{"formula": "Br2Cl4K2Mn", "sg": "I4/mmm, no. 139", "case": "(101) surface plane, 22.6-Å-thick slab", "xc": "r2SCAN", "surface formation energy [J m⁻²]": 0.1}
{"formula": "HfS2Te2W", "sg": "Cm, no. 8", "xc": "r2SCAN+D3(BJ)", "mean density of states in a window of roughly ±0.4 eV centred on E_F [states/eV per atom]": 0.365}
{"formula": "Rb3KZn2Ge2", "sg": "Pm", "case": "neutral H interstitial, 32-atom cell", "xc": "HSE06", "calculated maximum gap around the Fermi energy [eV]": 0.481, "maximum atom-resolved spin moment [μ_B]": 0.027}
{"formula": "H6LiMnTl2", "sg": "P-3m1, no. 164", "xc": "LDA", "mean density of states in a window of roughly ±0.4 eV centred on E_F [states/eV per atom]": 0.284, "spin polarisation near the Fermi level [%]": -97.72, "maximum atom-resolved spin moment [μ_B]": 2.057}
{"formula": "Al2Co", "sg": "P4/mmm, no. 123", "case": "neutral V_Al, supercell of 24 atoms", "xc": "r2SCAN", "mean density of states in a window of roughly ±0.4 eV centred on E_F [states/eV per atom]": 0.393}
{"formula": "Al4NbNi2Ru3", "sg": "Amm2, no. 38", "case": "(010) surface plane, 8.4-Å-thick slab", "xc": "HISS", "calculated energy gap [eV]": 0.0}
{"formula": "Y6RhIn2", "sg": "P-62m", "case": "neutral In-on-Y antisite (14-fold site), 27-atom cell", "xc": "r2SCAN", "greatest distance moved by any host atom [angstrom]": 0.313}
{"formula": "Ti3AlC", "sg": "Pm-3m", "case": "Nb substituting for Al, 25% Nb", "xc": "r2SCAN", "mean density of states in a window of roughly ±0.4 eV centred on E_F [states/eV per atom]": 0.658}